At the PET-OMat-S (machine-learned potential) level, Mg₂BeCd₃Se₆ (P3m1, No. 156) shows a lowest optical phonon at the zone centre (negative if imaginary) of 24.59 cm⁻¹.

According to r2SCAN, MgPb2Sn2Te5 (R3m) has a hole mass (harmonic mean over directions) of 0.106 m_e.

According to PET-MAD-S 1.6 (machine-learned potential), Sr₂HfZrSb₄ (P2/m, No. 10) has a bulk modulus of 53 GPa.

According to r2SCAN, MgZnSe₂ (P3m1, No. 156) has a lattice constant a of 4.097 Å, a lattice constant c of 20.16 Å, a density of 4.209 g/cm³, a mean distance to the nearest neighbour of 2.489 Å, a shortest distance from Mg to its first shell of neighbours of 2.530 Å and a longest distance from Mg to its first shell of neighbours of 2.576 Å.